First-principles data

interstitial boron at the commensurate interface between C54-phase TiSi2(001) and nitrogen-terminated TiN(111), 1.38 nm² per solute atom, 7:19 coincidence of surface unit cells, 4.2° in-plane rotation, strain in TiN of -3.1% and -3.6%, a-axis shortest and c-axis longest by DFT (r2SCAN) (remark: not checked against measurements; an idealized interface, with no sites tried inside the TiN; may depend strongly on the coverage; the host has moments that may be an artifact; the conductor would break within itself first; the fracture surfaces are metastable) → free surface segregation energy, bulk TiSi2 interstitial site → TiN fracture surface (negative when surface-bound) -3.33 eV
interstitial B at the metastable form of the coincidence interface of C54 TiSi2(001) with N-terminated wurtzite AlN(000-1), 0.79 nm² per solute atom, 4:9 coincidence of surface unit cells, 0.1° in-plane rotation, strain in AlN of 2.5% and 1.9%, a-axis shortest and c-axis longest by DFT (r2SCAN) (remark: not checked against measurements; an idealized interface, with no sites tried inside the AlN; the clean interface may be only metastable; may not be fully relaxed; the conductor would break within itself first; the fracture surfaces are metastable; includes a transfer of charge that parted faces wouldn't have) → free surface segregation energy, bulk TiSi2 interstitial site → AlN fracture surface (negative when surface-bound) -3.84 eV